Simulation summary

compound  space group  system  functional  remark  result
bare Ge(100), with buckled dimers (p(2×2))  -  surface Ge atom (bonded to 3 Ge, and to C of the adsorbate; 0.4 Å below the adsorbate-free surface's top heavy atom; one of 2 alike) beside the adsorbed product of the step AlMe2* → AlMe* + Me* (earlier: AlMe3 monomer dissociates at its bond to Me), coverage 0.78 per nm²  r²SCAN on r²SCAN+rVV10 geometries  the product may have lower forms  Bader charge of Ge (ground state) 0.40 e; Bader charge of Ge (with the core hole, counting its charge) 0.07 e; range of the initial-state Ge 3d5/2 shifts over the like atoms (highest less lowest) 0.14 eV
tellurantimony (Sb2Te3)  -  Sr replacing Sb (Sr_Sb)  r²SCAN+rVV10 with HSE06 band edges  this method missed its lab check  highest stable charge 0.00 e; lowest stable charge -1 e
Zn_6 on α-cristobalite SiO2(101) with 4.9 F/nm²  -  lowest-energy structure found, unreacted with the surface  rev-vdW-DF2  the same calculation in r2SCAN+rVV10 missed its lab check; a larger cell may hold a lower, longer shape  binding energy per atom against isolated adatoms (positive if bound) 0.13 eV; energy to detach one atom as an isolated adatom 0.15 eV; energy per atom relative to the bulk metal 0.86 eV; binding energy per atom against free atoms (positive if bound) 0.24 eV; energy to split into adsorbed clusters of 4 and 2 atoms 0.27 eV; energy to split into adsorbed clusters of 3 and 3 atoms 0.60 eV
NbC  Fm-3m  Ga diffusion via vacancies, substituting for Nb, as a complex with a vacant Nb site  PBEsol on r²SCAN geometries  not checked against measurements; the ideal crystal is unstable in this method; activation energies built on it missed their lab check  migration barrier (in all three dimensions) 4.54 eV; top of the highest hop in which the guest moves (above the lowest guest-vacancy pair) 0.89 eV